| compound | system | method | remark | log10 of the ratio of the uptake rate on Ru(0001) to that on SiOCH at 150 °C |
|---|---|---|---|---|
| uncovered Ru(0001) compared with a SiOCH surrogate, methylated amorphous SiO2 carrying 2.8 Si-bound CH3 and 1.4 OH per nm² | initial uptake of tricarbonyl(2,3-dimethylbutadiene)ruthenium after the inhibitor acetylacetone (enol) (100 Pa; a layer with a one-molecule gap in each cell wherever it stays), precursor partial pressure 10 Pa | transition-state theory on r2SCAN+rVV10 (no better than guessing on published processes) | this method missed its lab check on sticking probabilities; first steps on ideal surfaces, not a film's selectivity; one patch of a glass that a learned potential made; the slab may have a lower form; this approach missed its lab check on selectivity; uptake on Ru(0001) may be too high; uptake on SiOCH may be too low | 13.3 |